With DFT-r2SCAN, we obtain for crystalline MoVN$_{2}$/amorphous HfO$_{2}$, interfacial oxygen 4.5 nm⁻² (remark: a learned potential made the glass) a work function of the separated electrode of 5.883 eV. With r2SCAN+rVV10 with HSE06 band edges, we obtain for a Si(110)/BeTe(110) heterostructure a valence band offset (film relative to the substrate) of 0.25 eV. With r2SCAN+rVV10 with HSE06 band edges, we obtain for P-1 Te3SeO8(001) on R-3m YOF(0001) a valence band offset (film relative to the substrate) of 0.41 eV and a conduction band offset (film relative to the substrate) of -2.33 eV. With r2SCAN+rVV10, we obtain for C2/c Cu6Sn5(100) on Pnma TiSi(110) a separation work of 2.36 J/m², a minimum atom–atom distance between film and substrate of 2.31 Å and a Φ(film) − Φ(substrate) of 0.17 eV. Calculations on Mo$_{3}$Ti/amorphous Al$_{2}$O$_{3}$ with DFT-r2SCAN (remark: a learned potential made the glass) yield a work function of the separated electrode of 3.864 eV and a W$_{sep}$ (unrelaxed) of 2.498 J/m². Calculations on the WN(10$\bar{1}$2)/SiB$_{3}$(100) contact with r2SCAN+rVV10 with HSE06 band edges (remark: this method failed a lab check: a barrier's change between two metals on one substrate) yield a φ$_{Bn}$ of 0.77 eV and a φ$_{Bp}$ of 1.42 eV. Calculations on Hg0.375Mg0.625S0.875Se0.125/Hg0.125Cd0.875S0.4375Se0.5625 on InP(001) with HSE06 with spin–orbit coupling yield a conduction band offset (second layer relative to the first layer) of -0.418 eV, a valence band offset (first layer relative to the second layer) of -0.418 eV, a calculated band gap of the first layer of 2.186 eV and a calculated band gap of the second layer of 1.350 eV. With DFT-r2SCAN, we obtain for K as an interstitial at the interface of SiO2 on Si(001), rough model (1.69×10¹⁴ per cm²) (remark: a nearly equal site gives another shift; energies inside the insulator are largely the cost of charging the slab; a lone dopant may differ; an idealized interface; this method failed its lab check) an energy of an interstitial in bulk Si relative to the main interface site of 4.77 eV, a ΔE (interface interstitial minus main interface site) of 0.00 eV and an interstitial site energy in the bulk-like region of SiO$_{2}$, referenced to the main interfacial site of 0.06 eV.